DFT results

InZnCa (P31m), neutral V_Zn center, 27-atom cell, chemical potentials of the pure elements
functional: r2SCAN+rVV10
ΔE_f: 1.03 eV

Bi4Ba3O12 (Im-3), neutral Bi_i center, 38-atom cell, chemical potentials of the pure elements
functional: HSE06 hybrid DFT
remark: doubtful: it includes the strain energy of another functional's geometry
ΔE_f: -2.65 eV

Ga2Ni4YLa (P-6m2), neutral La_Ni center (next to 3 Ga, 1 La, 3 Ni and 3 Y), 32-atom cell, chemical potentials of the pure elements
functional: HSE06 hybrid DFT
remark: doubtful: it includes the strain energy of another functional's geometry
ΔE_f: 2.54 eV

Ga6P2AsSb3 (P1), neutral V_Ga center (site 1 of 6), 24-atom cell, chemical potentials of the pure elements
functional: r2SCAN meta-GGA
remark: doubtful
ΔE_f: 3.10 eV

MoW4Ta (P-3m1), neutral Ta_W center (next to 3 Mo and 5 W), 36-atom cell, chemical potentials of the pure elements
functional: SevenNet-l3i5 (machine-learned potential)
ΔE_f: -0.27 eV

TaNbWMo (F-43m), neutral Mo vacancy, 32-atom cell, from the pure elements
functional: OFR2
remark: doubtful: it includes the strain energy of another functional's geometry
ΔE_f: 3.31 eV

Sc3InAl2N6 (Pmmm), neutral Sc-on-In antisite, 48-atom cell, from the pure elements
functional: DFT (PBEsol)
ΔE_f: -4.79 eV

Zn3Zr (P63/mmc), neutral V_Zn center, in the zinc-rich limit, using a cell of 24 atoms
functional: PET-MAD-S 1.6 (machine-learned potential)
ΔE_f: 1.49 eV

Ni2Pt3Fe7 (P2/m), neutral O_i center, 24-atom cell, chemical potentials of the pure elements
functional: WC
remark: doubtful: it includes the strain energy of another functional's geometry
ΔE_f: -1.68 eV

Ge8SiC (Imm2), neutral V_C center, 50-atom cell, chemical potentials of the pure elements
functional: HSE06 hybrid DFT
remark: doubtful: it includes the strain energy of another functional's geometry
ΔE_f: -1.10 eV

AlSc4YN6 (Pm), neutral V_N center (next to 1 Al and 5 Sc), 24-atom cell, chemical potentials of the pure elements
functional: rev-vdW-DF2
remark: doubtful: it includes the strain energy of another functional's geometry
ΔE_f: 3.68 eV

Mo3WS3Te5 (Pm), neutral S_Te center (site 2 of 5), 24-atom cell, chemical potentials of the pure elements
functional: PET-MAD-S 1.6 (machine-learned potential)
remark: doubtful: it includes the strain energy of another functional's geometry
ΔE_f: -0.95 eV

TiIn2ZnO6 (R3), neutral V_O center (3-fold site), 40-atom cell, chemical potentials of the pure elements
functional: SevenNet-l3i5+D3(BJ) (machine-learned potential)
ΔE_f: 4.60 eV

Pd3La2Ge5 (C2/c), neutral V_Ge center (site 1 of 3), 40-atom cell, chemical potentials of the pure elements
functional: DFT (PBEsol)
ΔE_f: 1.46 eV

ScYAs2O8 (I-4m2), neutral Y_Sc center, 48-atom cell, chemical potentials of the pure elements
functional: DFT-LDA
remark: doubtful: it includes the strain energy of another functional's geometry
ΔE_f: -1.09 eV

Al4Ni2MoTi (Pmm2), neutral V_Ni center (next to 6 Al, 4 Ni and 2 Ti), 32-atom cell, chemical potentials of the pure elements
functional: DFT (PBEsol)
ΔE_f: 1.38 eV

TaZrSi (P4/nmm), neutral B_i center, 24-atom cell, chemical potentials of the pure elements
functional: r2SCAN+rVV10+SOC
ΔE_f: 1.04 eV

CaNa2P2O7 (P-1), neutral V_Na center (4-fold site), 48-atom cell, chemical potentials of the pure elements
functional: r2SCAN meta-GGA
remark: doubtful: it includes the strain energy of another functional's geometry
ΔE_f: 5.06 eV

TcKCl3 (Cc), neutral Cl_i center, 40-atom cell, chemical potentials of the pure elements
functional: PET-OMat-S (machine-learned potential)
ΔE_f: -1.42 eV

MoWNb2 (P4/mmm), neutral C_i center, 32-atom cell, chemical potentials of the pure elements
functional: r2SCAN meta-GGA
ΔE_f: 0.05 eV

PdIrCa6Sr2 (Fm-3m), neutral N_i center, 40-atom cell, chemical potentials of the pure elements
functional: PET-OMAD-S (machine-learned potential)
ΔE_f: -1.81 eV

ZrHfY2N4 (P2/m), neutral V_Y center (site 1 of 2), 64-atom cell, chemical potentials of the pure elements
functional: TM
remark: doubtful: it includes the strain energy of another functional's geometry
ΔE_f: 3.35 eV

Ga7PAs2Sb4 (Imm2), neutral P_As center (site 1 of 2), 28-atom cell, chemical potentials of the pure elements
functional: r2SCAN+rVV10
ΔE_f: 0.02 eV

AlInZr6 (Pm-3), neutral V_Al center, 32-atom cell, chemical potentials of the pure elements
functional: PBEsol+D3(BJ)
ΔE_f: 3.99 eV